Computed values

Formula & Symmetry & Case & Method & Remark & Result \\
\hline
Mo$_2$IrRh & Pmm2 & - & PBEsol & - & cell parameter a 2.735 Å; lattice constant b 4.397 Å; unit-cell parameter c 4.786 Å; mass density 14.05 g/cc; mean nearest-neighbour distance 2.693 Å \\
Sr6Bi3I2Br & C2/m & - & r2SCAN+D3(BJ)-ATM & doubtful & conduction-band effective mass 0.22 m_e \\
SnGe$_2$SiO$_8$ & C2/m & - & r2SCAN & - & calculated lowest direct band-gap energy E$_{dir}$ 2.686 eV \\
Cd2Hg4Se3S3 & P1 & - & Stillinger-Weber (force field) & - & shear modulus (VRH average) 25.71 GPa; Young's modulus (Voigt–Reuss–Hill average) 67.25 GPa; largest normal-mode wavenumber at the simulation cell's Brillouin-zone center 356.3 cm⁻¹; mixing enthalpy with respect to Cmc21 CdHg$_2$S$_3$ and Cmc21 CdHg$_2$Se$_3$ 3.751 meV per atom; Poisson's ratio (Voigt–Reuss–Hill average) 0.308; longitudinal wave velocity of the polycrystalline aggregate 3.608 km s⁻¹ \\
SrAgSCl & P4/nmm & +2.4% uniaxial strain along [001] & r2SCAN & without LO-TO splitting & highest phonon wavenumber at q = 0 (without LO–TO splitting) 276 cm⁻¹ \\
CaNi$_3$ZnAl & P2/m & under uniaxial strain of -1.5% in the [100] direction & r2SCAN & - & cell volume per atom 15 A^3/atom \\
HfZrGe$_2$O$_8$ & I$\bar{4}$m2 & (100)-plane biaxial strain: +3% & r2SCAN & - & static dielectric constant ε$_0$ 18 \\
Ca$_2$Pd$_2$Li & Immm & - & PBEsol & - & bulk modulus 55 GPa \\
Ba$_2$SiGeO$_6$ & Fm$\bar{3}$m & - & RPA@r2SCAN & - & E$_{form}$ -2.6 eV/atom \\
MgCd$_3$S$_2$Se$_2$ & R3m & - & HISS & - & calculated lowest direct band-gap energy E$_{dir}$ 2.212 eV \\
SbS$_2$ & C2/m & - & r2SCAN+D3(BJ) & - & cell volume per atom 23 A^3/atom \\
Gd$_2$Co$_5$IrPt$_4$ & Immm & - & PBEsol & - & calculated bandgap 0.0 eV \\
Ni$_2$C & I4/mcm & pressure: 8 GPa & CHGNet 0.3.0 (machine-learned potential) & - & softest optical mode frequency at q = 0 (negative if unstable) -110.1 cm⁻¹ \\
CuInSnTe$_4$ & I$\bar{4}$ & - & HLE17 & - & hole conductivity effective mass (directional harmonic mean) 0.425 m_e \\
SrMgS2O8 & R-3 & - & r2SCAN & - & static dielectric constant ε$_0$ 8 \\
ZrTiN2 & P-6 & - & SCAN+rVV10 & - & N(E) within ~0.4 eV of E$_F$ 0.558 states/eV per atom \\
YScCTe & P6$_3$mc & with the lattice vectors of YScCSe & HSE06 & - & N(E) within ~0.2 eV of E$_F$ 0.100 states/eV per atom \\
Hf$_2$CN$_4$ & P$\bar{3}$m1 & under uniaxial strain of -2% in the [0001] direction & vdW-DF-cx & - & cell volume per atom 12 A^3/atom \\
ZrIr$_2$Ga & P4/mmm & - & vdW-DF2 & - & calculated bandgap 0.0 eV \\
Pd$_4$GeSi & P4mm & with the lattice vectors of Ni$_4$GeSi & vdW-DF3-opt2 & - & N(E) within ~0.2 eV of E$_F$ 0.126 states/eV per atom \\
Pb$_2$CdSnSe$_4$ & R3m & - & HSE06 & - & softest optical mode frequency at q = 0 (negative if unstable) 29.77 cm⁻¹ \\
Ti$_3$Ta$_2$NbW$_3$Al$_3$ & Imm2 & - & SevenNet-0 (machine-learned potential) & - & cell volume per atom 17 A^3/atom \\
GaAlSSe$_2$ & Cc & (001)-plane biaxial strain: -3% & OFR2 & - & strain energy 15.13 meV per atom; mean in-plane stress σ$_∥$ (positive = tensile) -3.301 GPa \\
AlB$_2$N$_3$ & P3m1 & - & HSE06+BSE & - & 589 nm refractive index with excitonic contributions included 2.260 \\